rhombohedral AuAg [R-3m], (11-20) facet, t$_{film}$ = 4.4 Å
functional: GGA-PBEsol
work function φ: 4.89 eV

trigonal LiAg$_{2}$ [P-3m1], (0001) facet, t$_{film}$ = 6.9 Å
functional: optB88-vdW
work function φ: 4.45 eV

Ni2GaSb [Pmn21], (100) surface, 5.5 Å film
functional: GGA-PBEsol
work function φ: 4.74 eV

Li2PdGa [F-43m], (110) surface, 10.6 Å film
functional: GGA-PBEsol
work function φ: 3.77 eV

CsCl-type CoAl, (110) facet, t$_{film}$ = 8.0 Å
functional: vdW-DF-cx
work function φ: 4.99 eV

SrCaPBr, (110) film, about 9 Å thick (on the ordered crystal's own axes), with Cd for the outermost Ca
functional: GGA-PBEsol
work function φ: 3.97 eV

LiTa$_{2}$S$_{4}$, neutral S vacancy (6-fold site) in a sheet, 28 atoms per supercell
functional: GGA-PBEsol
remark: doubtful
work function φ: 5.47 eV

Nb, (001) facet, t$_{film}$ = 14.7 Å
functional: DFT-LDA
work function φ: 3.92 eV
lab value: work function = 4.02 eV (bcc, single crystal, (001) face)